r2SCAN gives BaSiO3 in #2 a magnetic moment of 0.00 μ_B/atom. HSE06 predicts that AlZrO2N in #194 has a magnetic moment of 0.00 μ_B/atom.